sphalerite-structure Al₀.₇₅Sc₀.₂₅N:(Mg,Ti) with 8.33 at.% Mg and 8.33 at.% Ti relative to all cations, σ = 0, single SQS configuration, Al₂₈Sc₁₂Ti₄Mg₄N₄₈
functional: r²SCAN+rVV10
average AIM (Bader) charge of Al: 2.48 e
average AIM (Bader) charge of Sc: 1.86 e
average AIM (Bader) charge of Mg: 1.69 e
average AIM (Bader) charge of Ti: 2.01 e
average AIM (Bader) charge of N: -2.22 e